DFT results

Within PBEsol, TiOHCl in Pmm2, no. 25 (+1.6% biaxial strain in the (001) plane) is found to have a longest H–neighbour distance in the first coordination sphere of 0.995 Å and a lattice strain Δd/d$_{0}$ of the (001) planes of -1.048 %.
Within PBEsol, ordered Sn$_{0.5}$Si$_{1.5}$GeC in Pm, no. 6 (at 10 GPa) is found to have a mean atomic volume of 14.3 Å^3/atom.